According to r2SCAN+rVV10, α-CaF₂ (111) covered by hexagonal Ti (0001) (remark: this method failed a lab check: work of separation) has an interfacial work of separation of 0.753 J m⁻². According to r2SCAN+rVV10, rhombohedral RbLaO₂ (0001) covered by cubic BaTe (100) has an interfacial work of separation of 0.149 J m⁻², a shortest nearest-neighbor distance across the interface of 3.74 Å and an interface dipole barrier of 0.761 eV. At the r2SCAN+rVV10 level, double perovskite Ca₃WO₆ (001) covered by tetragonal Pb₂ZrTiO₆ (110) [perovskite (100)] shows an interfacial work of separation of 2.91 J m⁻², a shortest nearest-neighbor distance across the interface of 1.83 Å and an interface dipole barrier of 0.940 eV. According to r2SCAN+rVV10, orthorhombic Ca₂SnO₄ (010) covered by cubic CdS (110) has an interfacial work of separation of 1.44 J m⁻², a shortest nearest-neighbor distance across the interface of 2.22 Å and an interface dipole barrier of 2.29 eV. According to r2SCAN+rVV10, orthorhombic Rb₂Se₃ (010) covered by cubic RbF (100) has an interfacial work of separation of 0.318 J m⁻², a shortest nearest-neighbor distance across the interface of 2.74 Å and an interface dipole barrier of 0.141 eV. At the r2SCAN+rVV10 level, orthorhombic HfGeTe₄ (010) covered by trigonal MgI₂ (0001) shows an interfacial work of separation of 0.154 J m⁻², a shortest nearest-neighbor distance across the interface of 3.75 Å and an interface dipole barrier of -0.129 eV. According to r2SCAN+rVV10, corundum-type In₂O₃ (0001) with a Ni (001) overlayer (remark: this method failed a lab check: a work of adhesion's change between two substrates) has an interfacial work of separation of 1.77 J m⁻², a work of adhesion (capped at twice the metal surface energy) of 1.77 J m⁻² and an equilibrium contact angle of 113 degrees. According to r2SCAN+rVV10, tetragonal CdZnTe₂ (001) [zincblende (100)] covered by cubic NaCl (100) has an interfacial work of separation of 0.219 J m⁻², a shortest nearest-neighbor distance across the interface of 2.58 Å and an interface dipole barrier of -1.06 eV.